formula & system & method & remark & Arrhenius activation energy of desorption of the gaseous product (250 °C) [eV] & log10 of the rate constant of desorption of the gaseous product in s⁻¹ (250 °C) \\
\hline
amorphous SiO2 with 4.1 OH per nm² & reaction O-H* + Hf(NMe2)4 → O-Hf(NMe2)3* + HNMe2 (Hf(NMe2)4 = tetrakis(dimethylamido)hafnium) at a full inhibitor layer of pivalic acid (bound by tBuCOOH + OH* → C5H9O2* + H2O; 2.8 per nm²), less one molecule per cell,, 1.45 nm² cell, gas at 10 Pa & transition-state theory on optB88-vdW//r2SCAN+rVV10 & not checked against measurements; one patch of a glass that a learned potential made; the slab has a lower form; with estimated vibrations & 0.66 & 10.5 \\